Simulation summary

## tetragonal TiPt7(100) (#139), slab thickness = 5.8 Å
DFT-PBEsol results
work function: 5.4 eV

## rhombohedral Cs5CuBi2(10-10) (#166), slab thickness = 5.6 Å
optB88-vdW results
remark: doubtful: it includes the strain energy of another functional's geometry
surface energy γ: 0.3 J/m²

## C11b Cr2Al (#139), Ta at the Cr position (TaCr), 1 out of 18
MACE-MPA-0 (machine-learned potential) results
energy of substitution: 0.8 eV

## hexagonal LaCu3Ge2(10-10) (#194), slab thickness = 7.1 Å
DFT-HSE06 results
remark: doubtful: it includes the strain energy of another functional's geometry
surface energy γ: 1.4 J/m²

## orthorhombic CdZn2Te3(010) (#44), slab thickness = 13.2 Å
DFT-HSE06 results
mean nearest-neighbour distance: 2.656 Å
z_max − z_min of the slab's atomic positions: 11.67 Å
shortest interatomic distance d_min: 2.604 Å

## RhCo2 (P4/nmm), (100) surface, 3.9 Å film
DFT-PBEsol results
mean nearest-neighbour distance: 2.373 Å
z_max − z_min of the slab's atomic positions: 2.487 Å
shortest interatomic distance d_min: 2.269 Å

## monoclinic Ti3Pt4Si4 (#12), As at the Si position (AsSi) (next to 6 Pt and 3 Ti), 1 out of 12
DFT-HSE06 results
energy of substitution: 1.5 eV

## hexagonal Ti2RuAl3 (#194)
HISS+SOC results
average DOS within approximately ±0.4 eV of the Fermi level: 0.525 states/eV per atom

## HfZr2Pt3Al3 (Amm2)
LDA (VWN) results
remark: doubtful: it includes the strain energy of another functional's geometry
mixing enthalpy with respect to P-62m HfPtAl and P-62m ZrPtAl: -0.629 meV/atom

## monoclinic W2ReS4Se2 (#8)
PET-OMAD-S (machine-learned potential) results
remark: doubtful: it includes the strain energy of another functional's geometry
formation energy: -0.6 eV/atom

## hexagonal BaYZn2Ge2 (#194), neutral H interstitial (H_i), 36-atom simulation cell, with respect to the elemental phases
r2SCAN+SOC results
remark: doubtful: it includes the strain energy of another functional's geometry
formation enthalpy: -0.8 eV

## Al2BAs3 (Imm2)
DFT-HSE06 results
calculated widest gap in the density of states around E_F: 1.416 eV
calculated gap between the highest occupied and lowest unoccupied levels: 1.416 eV

## tetragonal YCu2Si2(100) (#139), slab thickness = 7.9 Å
DFT-PBEsol results
surface energy γ: 1.9 J/m²

## orthorhombic NbCoB2 (#62), Rh at the Co position (RhCo), 1 out of 8
vdW-DF2 results
average DOS within approximately ±0.4 eV of the Fermi level: 0.543 states/eV per atom

## tetragonal NaBaAgSnSe4 (#82)
DFT-r2SCAN results
average volume per atom: 29 Å3/atom

## rhombohedral ordered Ga0.8Al0.2P0.6As0.4(11-20) (#160), slab thickness = 7.8 Å
DFT (LDA) results
conduction band minimum below the vacuum level: 4.4 eV

## MgCdSn4O6 (Cm), neutral O vacancy (next to 1 Cd, 1 Mg and 2 Sn), 36-atom cell, from the pure elements
MS-PBEl results
remark: doubtful: it includes the strain energy of another functional's geometry
formation enthalpy: 3.7 eV

## tetragonal CdIn2O4 (cadmium indate) (#141), Cr at the Cd position (CrCd), 1 out of 4
BEEF-vdW results
remark: doubtful: the moment doesn't fit the electron count, so bands are partly filled on this k-mesh
total spin moment m_s of the cell: 3.778 μB
largest local spin magnetic moment μ_spin: 3.407 μB

## Hf2AlN MAX phase (P63/mmc), neutral N interstitial, 32-atom cell
AM05 results
average DOS within approximately ±0.4 eV of the Fermi level: 0.360 states/eV per atom

## Pt2AgGa2 (P4/mbm)
r2SCAN+SOC results
average volume per atom: 16 Å3/atom

## tetragonal CsBr2(110) (#139), slab thickness = 13.8 Å
DFT-PBEsol results
IP: 5.6 eV

## hexagonal ordered In0.5Ga0.5S (#186), sheet, 2-layer
rev-vdW-DF2 results
electron band mass: 0.21 m_e

## rhombohedral SrIrCuZn (#160), neutral antisite Cu on the Zn sublattice (CuZn), 32-atom simulation cell, with respect to the elemental phases
r2SCAN+SOC results
remark: doubtful: it includes the strain energy of another functional's geometry
formation enthalpy: 0.7 eV

## orthorhombic ordered LaP0.25Sb0.5As0.25 (#65)
DFT-PBEsol results
average DOS within approximately ±0.4 eV of the Fermi level: 0.198 states/eV per atom
mixing enthalpy with respect to Cmmm La4PAs3 and Cmmm La4PSb3: 44.82 meV/atom